Simulation summary

We ran PBE+D3(BJ) on a 2D slab of Bi2InSbTe6 in Cm (number of layers: 2) (remark: doubtful) and found that its electron affinity is 4.46 eV.

When a 2D slab of AgBP2S6 in C2 (number of layers: 2) is calculated with r²SCAN+rVV10, the electron affinity is 4.46 eV.

We ran r2SCAN on the Cd3SSeTe (100) surface in Imm2 (6.6 Å thick film) and found that its electron affinity is 4.03 eV.

Experiment gives CuInS2 (chalcopyrite, I-42d) an electron affinity of 4.04 eV. When a (110) slab of roquesite (CuInS2) (5.9 Å thick film) is calculated with revPBE, the electron affinity is 4.13 eV.

When the ordered In0.25Ga0.25Al0.5N (11-20) surface in P3m1 (6.5 Å thick film) is calculated with HSE06@PBE, the electron affinity is 3.91 eV.

We ran vdW-DF2 on the C2FSc3 (11-20) surface in P-3m1 (5.0 Å thick film) and found that its electron affinity is 2.87 eV.

As measured, TeZn (F-43m) has an electron affinity of 3.5 eV (approximate value). When the hexagonal TeZn (10-10) surface in P63mc (11.3 Å thick film) is calculated with WC, the electron affinity is 3.71 eV.

We ran PBE+D4 on the Cl2KTl (10-10) surface in P-3m1 (15.0 Å thick film) and found that its electron affinity is 2.37 eV.

We ran revPBE on the CaClF (11-20) surface in P63/mmc (5.9 Å thick film) and found that its electron affinity is 1.66 eV.

We ran PBE on the (11-20) surface of MgGeN2 in P3m1 (11.2 Å film) and found that its electron affinity is 4.03 eV.

Measurements on ILi (Fm-3m) find an electron affinity of 1.4 eV. We ran TPSS on the wurtzite ILi (10-10) surface (11.9 Å thick film) and found that its electron affinity is 1.94 eV.

When the NaSScTe (11-20) surface in R3m (6.0 Å thick film) is calculated with PBEsol, the electron affinity is 3.54 eV.